Simulation summary

## V₂MoSe₆ in C2/m, No. 12
r2SCAN+rVV10 results
volumetric mass density: 6.16 g/cm^3
energy above the convex hull of competing phases: 80 meV atom⁻¹
E_coh: 4.31 eV atom⁻¹
density of states at the Fermi energy: 0.30 per eV per atom

## Cs₄Mn₃(AsF₆)F₉ in Cmcm, No. 63
r2SCAN+U results
volumetric mass density: 3.99 g/cm^3
energy above the convex hull of competing phases: 74 meV atom⁻¹

## Ba₄ScCrRu₂O₁₂ in P4/mmm, No. 123
DFT (r2SCAN) results
volumetric mass density: 6.63 g/cm^3
energy above the convex hull of competing phases: 27 meV atom⁻¹
E_coh: 5.68 eV atom⁻¹

## LiMnOs₃ in P1̄, No. 2
DFT (r2SCAN) results
volumetric mass density: 14.48 g/cm^3
energy above the convex hull of competing phases: 66 meV atom⁻¹
E_coh: 5.81 eV atom⁻¹
density of states at the Fermi energy: 0.55 per eV per atom

## Li₂Mn₃Ga₂Te₈ in P4̄, No. 81
DFT (r2SCAN) results
volumetric mass density: 4.79 g/cm^3
energy above the convex hull of competing phases: 95 meV atom⁻¹
E_coh: 2.99 eV atom⁻¹
density of states at the Fermi energy: 0.39 per eV per atom

## PaTe₂ in P3̄m1, No. 164
r2SCAN+rVV10 results
volumetric mass density: 7.00 g/cm^3
energy above the convex hull of competing phases: 74 meV atom⁻¹
E_coh: 4.93 eV atom⁻¹

## RhAu₃Sb₂ in R3̄m, No. 166
r2SCAN+rVV10 results
volumetric mass density: 12.76 g/cm^3
energy above the convex hull of competing phases: 171 meV atom⁻¹
E_coh: 3.89 eV atom⁻¹
density of states at the Fermi energy: 0.41 per eV per atom

## ScTi3N5 in Cmcm
DFT (r2SCAN) results
volumetric mass density: 4.70 g/cm^3
E_coh: 6.45 eV atom⁻¹
density of states at the Fermi energy: 0.015 per eV per atom

## TiPt2 in P21/m
DFT (r2SCAN) results
volumetric mass density: 15.95 g/cm^3
E_coh: 6.29 eV atom⁻¹
density of states at the Fermi energy: 0.317 per eV per atom

## CuAl2SbO6 in P-1
r2SCAN+rVV10 results
volumetric mass density: 5.35 g/cm^3
energy above the convex hull of competing phases: 78 meV atom⁻¹
E_coh: 5.43 eV atom⁻¹

## HgAs₄ in P2₁/c, No. 14
r2SCAN+rVV10 results
volumetric mass density: 6.60 g/cm^3
energy above the convex hull of competing phases: 52 meV atom⁻¹
E_coh: 2.55 eV atom⁻¹

## Mg₄SnB₂ in I4/mmm, No. 139
DFT (r2SCAN) results
volumetric mass density: 2.76 g/cm^3
energy above the convex hull of competing phases: 374 meV atom⁻¹
E_coh: 3.03 eV atom⁻¹
density of states at the Fermi energy: 0.34 per eV per atom

## Ga₂IrO₅ in P1̄, No. 2
DFT (r2SCAN) results
volumetric mass density: 7.58 g/cm^3
energy above the convex hull of competing phases: 141 meV atom⁻¹
E_coh: 4.89 eV atom⁻¹

## Nb₆InBi in Pm3̄, No. 200
r2SCAN+rVV10 results
volumetric mass density: 9.72 g/cm^3
E_coh: 5.79 eV atom⁻¹
density of states at the Fermi energy: 1.356 per eV per atom

## Ba₂Sr₄Pb₂NF in Cmmm, No. 65
r2SCAN+rVV10 results
volumetric mass density: 5.87 g/cm^3
energy above the convex hull of competing phases: 45 meV atom⁻¹
E_coh: 3.71 eV atom⁻¹
density of states at the Fermi energy: 0.01 per eV per atom

## BiAl₂O₅ in Pnnm, No. 58
r2SCAN+rVV10 results
volumetric mass density: 6.74 g/cm^3
energy above the convex hull of competing phases: 58 meV atom⁻¹
E_coh: 5.53 eV atom⁻¹

## TiMn3RuP4 in P21/m
r2SCAN+rVV10 results
volumetric mass density: 5.99 g/cm^3
energy above the convex hull of competing phases: 72 meV atom⁻¹
E_coh: 4.74 eV atom⁻¹
density of states at the Fermi energy: 0.60 per eV per atom

## Fe₂F₇ in Imma, No. 74
r2SCAN+U results
volumetric mass density: 3.29 g/cm^3
energy above the convex hull of competing phases: 27 meV atom⁻¹

## orthorhombic CoTe2 in Pnnm
r2SCAN+rVV10 results
volumetric mass density: 7.90 g/cm^3
E_coh: 3.53 eV atom⁻¹
density of states at the Fermi energy: 0.256 per eV per atom
measured: density = 8 g/cm³ (marcasite, from X-ray cell), cohesive energy = 3.1 eV per atom (marcasite, atomization enthalpy at 298 K, emf cell)

## MnPd4Pt4 in I4/mmm
DFT (r2SCAN) results
volumetric mass density: 15.49 g/cm^3
energy above the convex hull of competing phases: 20 meV atom⁻¹
E_coh: 4.93 eV atom⁻¹
density of states at the Fermi energy: 0.99 per eV per atom

## Sc₂B in P3̄m1, No. 164
DFT (r2SCAN) results
volumetric mass density: 3.19 g/cm^3
energy above the convex hull of competing phases: 45 meV atom⁻¹
E_coh: 5.16 eV atom⁻¹
density of states at the Fermi energy: 0.76 per eV per atom

## La₂ZrO₅ in Pnma, No. 62
DFT (r2SCAN) results
volumetric mass density: 5.65 g/cm^3
energy above the convex hull of competing phases: 23 meV atom⁻¹
E_coh: 7.21 eV atom⁻¹

## PtCu₂P₂ in I4/mcm, No. 140
r2SCAN+rVV10 results
volumetric mass density: 8.75 g/cm^3
energy above the convex hull of competing phases: 310 meV atom⁻¹
E_coh: 4.46 eV atom⁻¹
density of states at the Fermi energy: 0.19 per eV per atom

## CaCuNiTe₃ in P1, No. 1
DFT (r2SCAN) results
volumetric mass density: 6.16 g/cm^3
energy above the convex hull of competing phases: 108 meV atom⁻¹
E_coh: 3.55 eV atom⁻¹
density of states at the Fermi energy: 0.30 per eV per atom